First-principles data

1. tetragonal Al₂CuCoRu₂Ti₂ (P-4m2), ordering with P-4m2 symmetry, 33% of pairs unlike: AM05 (remark: doubtful: it includes the strain energy of another functional's geometry) energy relative to the P-4m2 ordering with 100% unlike pairs -31.39 meV/atom
2. hexagonal Fe₂CuAuO₄ (P-6m2), +1.2% equibiaxial strain in (0001): SCAN+rVV10 DOS within ~0.2 eV of E_F 0.382 states/eV per atom, spin polarisation near the Fermi level -66.87 %, largest on-site spin moment 4.105 Bohr magnetons, strain energy E_s 1.746 meV/atom, mean in-plane normal stress in the tension-positive convention 2.698 GPa
3. Al2Se5 (C2/m), at 4.5 GPa: M05-2X calculated bandgap 4.04 eV
4. Ba2AlSnP (P21/m): LDA average volume per atom 32.6 A^3/atom